Formula	Space group	Case	Method	Remark	Result
InAlS3	R3c	(11-20) surface, 6.4 Å film	DFT (LDA)	doubtful: it includes the strain energy of another functional's geometry	surface energy 0.71 J/m2
Ti2Nb2CoRu3	Fmmm	-	WC	doubtful: it includes the strain energy of another functional's geometry	mixing energy relative to TiNbRu₂ and TiNbCo₂ in the P4/mmm structure -0.657 meV/atom
lithium magnesium nitride	P4₂/mmc	(101) face, t_film = 5.8 Å	HSE06@PBE	-	ionization energy 4.08 eV
ThAl2	Fd-3m	Ge substituting for Al, 1 in 16	DFT (LDA)	-	electronic DOS in a window of about ±0.4 eV centered on the Fermi energy 0.816 states/eV per atom
CsInTe3	P21/c	(010) surface, 13.3 Å film	HSE06@PBE	-	ionization energy 4.63 eV
beta-zirconium nitride chloride	-	neutral chlorine interstitial, 24-atom host supercell	SCAN	doubtful: the moment doesn't fit the electron count, so bands are partly filled on this k-mesh	net μ_spin per cell 0.500 μB; maximum local spin moment 0.196 μB
gallium phosphide	I4̄m2	silicon substitutional on gallium, doped at 1 in 16, biaxially strained by +1.2% in the (001) plane	DFT-PBE	-	cell parameter a 3.938 angstrom; unit-cell parameter c 5.431 angstrom; average nearest-neighbor distance at the 4-coordinate dopant site 2.311 angstrom; ΔV/V (per-atom volumes) -0.375 %
NbPS	Immm	neutral sulfur antisite on the phosphorus site, 30-atom host supercell	DFT-r2SCAN	-	average outward relaxation of the first-neighbor shell around the defect 0.034 angstrom; maximum change in position of a host atom 0.120 angstrom
CdMgO2	R-3m	(10-10) surface, 5.4 Å film	HSE03	-	calculated E_g^dir 1.342 eV
AuCu3-type YIn₃	Pm3̄m	neutral indium antisite on the yttrium site, supercell of 32 atoms, under indium-rich conditions	DFT-PBEsol	doubtful	E_f 0.83 eV
Cd₃SeTe₂	C2	-	DFT-PBEsol	-	cell parameter a 7.542 angstrom; lattice constant b 4.496 angstrom; unit-cell parameter c 10.07 angstrom
BiSbTe₃	P2/m	sheet, 1 layer thick	vdW-DF-cx	-	electron affinity (EA) 4.38 eV